Calculated properties

Compound & Space group & Case & Functional & Remark & Result \\
\hline
In$_2$Ga & #69 & (010) surface plane, 7.2 Å thick & PBEsol & doubtful & density of states within about 0.2 eV of the Fermi energy 0.460 states/eV per atom \\
TaW & - & (010) thin film, parent-cubic {110} orientation, thickness of about 9 Å, with replacement of the outermost tantalum by molybdenum & PBE & - & density of states within about 0.2 eV of the Fermi energy 0.706 states/eV per atom \\
Fe & - & (110) thin film, around 8 angstroms thick, outermost iron swapped out for nickel & WC & - & density of states within about 0.2 eV of the Fermi energy 0.999 states/eV per atom; spin polarisation near the Fermi level -55.36 %; maximum local spin moment 2.574 μ_B \\
Ca$_2$N & #166 & (11$\bar{2}$0) surface plane, 3.6 Å thick & LDA & - & density of states within about 0.2 eV of the Fermi energy 0.360 states/eV per atom \\